First-principles data

Q: What does r2SCAN meta-GGA give for Tb5As2O10Cl (C2/m)?
A: The CBM effective mass is 1.40 m_0.

Q: What does r2SCAN+rVV10 give for Cs2TlRuCl6 (Fm-3m)?
A: The CBM effective mass is 9.30 m_0.

Task: estimate the r2SCAN+U result for Na2YMoF8 (P2/m).
Answer: CBM effective mass 11.00 m_0

Task: estimate the r2SCAN+U result for MnTaO3F (P-1).
Answer: CBM effective mass 2.70 m_0

Q: What does r2SCAN+U give for Li2VWO6 (P1)?
A: The CBM effective mass is 3.10 m_0.

Q: What does r2SCAN meta-GGA give for CsBe2(HPO4)(PO4) (P-1)?
A: The CBM effective mass is 0.52 m_0.

Task: estimate the r2SCAN meta-GGA result for SiO2 (C2221).
Answer: CBM effective mass 0.56 m_0
As measured, SiO2 (amorphous) has an electron mass of 0.5 m_e (film, tunnelling effective mass, thermally grown thin oxide, Fowler-Nordheim tunnelling).

Q: What does r2SCAN meta-GGA give for YCuSnSe3 (P21/m)?
A: The CBM effective mass is 0.58 m_0.

Q: What does r2SCAN+U+rVV10 give for CsZnCrCl6 (P312)?
A: The CBM effective mass is 45.00 m_0.

Q: What does r2SCAN+U give for CsFeF3 (C2/c)?
A: The CBM effective mass is 33.00 m_0.

Q: What does r2SCAN+rVV10 give for Ba6BiAs2P (P21/c)?
A: The CBM effective mass is 0.26 m_0.

Task: estimate the r2SCAN+U result for MgFeTiO4 (P41).
Answer: CBM effective mass 4.60 m_0

Q: What does r2SCAN meta-GGA give for YCuS2 (Pnma)?
A: The CBM effective mass is 0.93 m_0.

Task: estimate the r2SCAN meta-GGA result for CaAgPdF6 (C2/c).
Answer: CBM effective mass 6.40 m_0

Q: What does r2SCAN+rVV10 give for C9H13NO3 (P-1)?
A: The CBM effective mass is 4.20 m_0.

Task: estimate the r2SCAN meta-GGA result for Cs2RbCdF5 (Immm).
Answer: CBM effective mass 0.49 m_0